DFT results

Compound & Symmetry & Case & Theory & Calculated energy gap [eV] \\
\hline
CaLaAgSeTe$_2$ & Cmcm & - & HISS+SOC & 1.57 \\
LiHg$_2$AlSe$_4$ & I$\bar{4}$ & (110) biaxial strain, ε = +1% & r²SCAN & 1.28 \\
BiAsSe & C2/m & at a pressure of 1 GPa & HSE06+D3(BJ) & 0.00 \\
ScPd$_2$ & Fddd & - & GGA-PBEsol & 0.00 \\